Task: estimate the DFT-r2SCAN result for LaZrO2 (R-3m).
Answer: electronic density of states near the Fermi level (within about 0.2 eV) 0.477 states/eV per atom and Fermi velocity averaged over the Fermi surface 5.597 10⁵ m/s

Task: estimate the MS1 result for BeCdPb₂As₄ (I-4, No. 82).
Answer: electronic density of states near the Fermi level (within about 0.2 eV) 0.063 states/eV per atom

Task: estimate the PBEsol+U result for Sr2Ti2Sb2OF2 (I4/mmm) (+1.5% biaxial strain in the (001) plane).
Answer: electronic density of states near the Fermi level (within about 0.2 eV) 0.393 states/eV per atom

Task: estimate the rVV10 result for Ni₂Se (Cmcm, No. 63) (uniaxial [001] strain of +2%, laterally clamped).
Answer: electronic density of states near the Fermi level (within about 0.2 eV) 1.227 states/eV per atom, energy relative to the unstrained structure 2.092 meV per atom and σ_uniaxial (tensile > 0) 2.020 GPa